{"formula": "Si", "case": "As_Si-Pt_Si complex, charge -1, spin 1, about C3v symmetry, nucleus: Si with 4 Si at 2.36 Å, 5.93 Å from the atom with the most spin, mean of 6 alike", "xc": "PBEsol on HSE06 geometries", "remark": "the ground state is unsure; sensitive to the k-mesh; the isotropic part lacks core polarization", "²⁹Si Fermi contact term [MHz]": -24.4, "anisotropic ²⁹Si hyperfine constant b (A∥ = a + 2b) [MHz]": -1.37}
{"formula": "4H-SiC", "sg": "P63mc", "case": "B on Si's site next to interstitial C, 4H polytype, charge 0, spin 1/2, on the hexagonal site of Si, about Cs symmetry, nucleus: Si with 4 C at 1.86 to 1.89 Å, 2.65 Å from the atom with the most spin, mean of 2 alike", "xc": "HSE06 hybrid DFT", "remark": "the isotropic part lacks core polarization", "²⁹Si Fermi contact term [MHz]": -72.5, "anisotropic ²⁹Si hyperfine constant b (A∥ = a + 2b) [MHz]": -3.44}